With r2SCAN, we obtain for N on O's site in amorphous InGaZnO4 of low density (5.53 g/cm³) (at an O site originally bonded to Zn at 1.82 Å, Ga at 1.90 Å, In at 2.21 Å, In at 2.49 Å, Fermi level at the conduction band minimum, against ½N2 and ½O2) (remark: a learned potential made the glass; not checked against measurements, and a related check on crystals missed; one site in one model) a formation energy (charge -1) of 3.72 eV. With DD-PBE0, we obtain for a +2 charged peroxide defect (self-trapped holes) in amorphous indium gallium zinc oxide (In:Ga:Zn = 10:1:1) (on atoms within a few Å of an O site at the top of the valence band, originally bonded to Zn at 2.08 Å, In at 2.10 Å, In at 2.11 Å, In at 2.21 Å, Fermi level at the conduction band minimum, against the perfect film) (remark: a learned potential made the glass; not checked against measurements, and a related check on crystals missed; one site in one model) a formation energy (charge +2) of 3.22 eV. Calculations on SiI2CH2CHCH2 adsorbed on the Ni/Si termination of NiSi(111) with rev-vdW-DF2 (remark: this method missed its lab check) yield a formation energy (against CH4(g), SiH4(g), HI(g) and H2(g)) of -1.21 eV. With r2SCAN+rVV10//rev-vdW-DF2, we obtain for SiH3 adsorbed on Co/Si-terminated CoSi(100) precovered with 20.5 Co per nm² (1.17 nm² cell) (remark: the same calculation in rev-vdW-DF2 missed its lab check on clean surfaces; the energy of spin polarization is rev-vdW-DF2's; an adsorbed state may be short-lived; the slab's lower magnetic state isn't used) a formation energy (against SiH4(g) and H2(g)) of -2.67 eV. Calculations on Ru(acac) adsorbed on Ru(0001) (acac: acetylacetonate) with rev-vdW-DF2 (remark: this method missed its lab check) yield a formation energy (against Ru(s), CH4(g), H2O(g) and H2(g)) of 5.11 eV. Calculations on MoN on β-Mo2N(001) with both Mo and N atoms in the terminating layer with rev-vdW-DF2 (remark: this method missed its lab check) yield a formation energy (against Mo(s), NH3(g) and H2(g)) of 1.34 eV. Calculations on AlH2(N(CH3)3) adsorbed on Al-terminated θ-CuAl2(001) with optB88-vdW//rev-vdW-DF2 (remark: the same calculation in rev-vdW-DF2 missed its lab check) yield a formation energy (against Al(s), CH4(g), NH3(g) and H2(g)) of 1.11 eV. With HISS, we obtain for interstitial O in amorphous In-Ga-Zn oxide (In:Ga:Zn = 1:2:1) (at a site where it rests at charge 0 as a peroxide ion, with O bonded to In at 2.11 Å, Zn at 2.11 Å, and O bonded to Ga at 1.85 Å, In at 2.32 Å, Fermi level at the conduction band minimum, against ½O2) (remark: a learned potential made the glass; not checked against measurements, and a related check on crystals missed; a single hole may be bound too weakly; one site in one model) a formation energy (charge -1) of -0.33 eV. Calculations on oxygen vacancy (V_O) close to the interface between amorphous HfO2 and amorphous InGaZn4O7 (interface 2, depth 5.1 Å into a-InGaZn4O7, CN(Ga) = 2, CN(Zn) = 2, Fermi energy at the a-InGaZn4O7 VBM, molecular O2 as reference) with HISS (remark: one site in one model; the defect moves or rebonds away from this site; a lower structure may be missing; not checked against measurements) yield a formation energy (charge +2) of -2.92 eV. Calculations on Hf(N(CH3)2)3Cp(NH) adsorbed on Hf/N-terminated HfN(100) with optB88-vdW//rev-vdW-DF2 (remark: the same calculation in rev-vdW-DF2 missed its lab check) yield a formation energy (against Hf(s), CH4(g), NH3(g) and H2(g)) of 3.74 eV. With r2SCAN+rVV10//rev-vdW-DF2, we obtain for Ti(N(CH3)2)Cp adsorbed on Al-terminated Al3Ti(110) (remark: the same calculation in rev-vdW-DF2 missed its lab check) a formation energy (against Ti(s), CH4(g), NH3(g) and H2(g)) of 5.49 eV. With DD-PBE0, we obtain for interstitial F in amorphous In-Ga oxide (In:Ga = 1:5) (at a site where it rests at charge -1 as a fluoride ion, with F bonded to Ga at 2.00 Å, In at 2.22 Å, Fermi level at the conduction band minimum, against ½F2) (remark: a learned potential made the glass; not checked against measurements; one site in one model) a formation energy (charge -1) of -3.78 eV. Calculations on the O-site F dopant in a-Ga2O3 (mean over 8 sites with 2 Ga around the defect's anion, Fermi level at the conduction band minimum, against ½F2 and ½O2) with HSE06 (remark: a learned potential made the glass; not checked against measurements) yield a formation energy (charge +1) of 0.15 eV. Calculations on Al(CH3CH(CH2)CH3)(Me-amd) adsorbed on Al/Rh-terminated RhAl(110) (Me-amd: N,N'-dimethylacetamidinate) with RPBE//rev-vdW-DF2 (remark: the same calculation in rev-vdW-DF2 missed its lab check) yield a formation energy (against Al(s), CH4(g), NH3(g) and H2(g)) of 7.00 eV. With r2SCAN+rVV10//rev-vdW-DF2, we obtain for CHCO on the (211) surface of iridium (remark: the same calculation in rev-vdW-DF2 missed its lab check) a formation energy (against CH4(g), H2O(g) and H2(g)) of 1.96 eV. Calculations on TaCp(CO)3 adsorbed on Al-terminated Al3Ta(110) with r2SCAN+rVV10//rev-vdW-DF2 (remark: the same calculation in rev-vdW-DF2 missed its lab check) yield a formation energy (against Ta(s), CH4(g), H2O(g) and H2(g)) of 10.65 eV. Calculations on cyclo-CH(O)CH2CH2CHCHCH2CH2CH adsorbed on Rh(211) with RPBE//rev-vdW-DF2 (remark: the same calculation in rev-vdW-DF2 missed its lab check) yield a formation energy (against H2O(g), CH4(g) and H2(g)) of 9.64 eV. Calculations on interstitial O in amorphous Ga-Zn oxide (Ga:Zn = 1:5) (at a site where it rests at charge 0 as a peroxide ion, with O bonded to Zn at 1.90 Å, Zn at 1.97 Å, and O bonded to Zn at 2.07 Å, Zn at 2.08 Å, Fermi level at the conduction band minimum, against ½O2) with r2SCAN (remark: a learned potential made the glass; not checked against measurements, and a related check on crystals missed; one site in one model) yield a formation energy (charge 0) of 0.66 eV and a formation energy (charge -2) of -1.09 eV. With optB88-vdW//rev-vdW-DF2, we obtain for ring-closed C(CCH3)CCHCHCH adsorbed on the silicon-terminated (111) face of CoSi2 (remark: the same calculation in rev-vdW-DF2 missed its lab check) a formation energy (against CH4(g) and H2(g)) of 7.65 eV. Calculations on an O vacancy near the interface of orthorhombic Hf0.5Zr0.5O2(100) on amorphous Al2O3 (0.0 Å into the amorphous Al2O3 from interface 1, at a site bonded to 2 Al + 1 Hf + 1 Zr, Fermi level at the VBM of orthorhombic Hf0.5Zr0.5O2, against O2 molecules) with r2SCAN (remark: one site in one model; a lower structure may be missing; not checked against measurements) yield a formation energy (charge +2) of -0.57 eV. With r2SCAN, we obtain for an interface-adjacent O vacancy in the Al2O3/4H-SiC(0001) heterostructure (1.8 Å into the amorphous Al2O3 from interface 2, the C face, (000-1), of 4H-SiC against Al2O3, at a site bonded to 3 Al, Fermi level at the VBM of 4H-SiC, against O2 molecules) (remark: one site in one model; not converged with the cell's size; not checked against measurements) a formation energy (charge -2) of 10.90 eV. Calculations on CH3CH adsorbed on Mo(110) with r2SCAN+rVV10//rev-vdW-DF2 (remark: the same calculation in rev-vdW-DF2 missed its lab check) yield a formation energy (against CH4(g) and H2(g)) of 0.81 eV. With r2SCAN, we obtain for an interface-adjacent O vacancy in the SiO2/4H-SiC(11-20) heterostructure (4.9 Å into the amorphous SiO2 from interface 1, at a site bonded to 2 Si, Fermi level at the VBM of 4H-SiC, against O2 molecules) (remark: one site in one model; not converged with the cell's size; not checked against measurements) a formation energy (charge +2) of 3.60 eV. Calculations on SiHF2 on Si-terminated NbSi2(10-12) with rev-vdW-DF2 (remark: this method missed its lab check) yield a formation energy (against HF(g), SiH4(g) and H2(g)) of -3.18 eV.